DFT results

Calculations on Ni on C's site in 4H-SiC (P63mc) (4H polytype, quasi-cubic (k) C site, charge +2, Ni relaxed off the site, like an interstitial beside a vacancy) with r2SCAN + T-matrix (remark: not checked against measurements; the defect's scattering is probably a little low; a charged defect's resonance can depend on the cell's size) yield a lowest resonant phonon-scattering frequency (sharp or broad, from the scattering phase shifts) of 3.3 THz.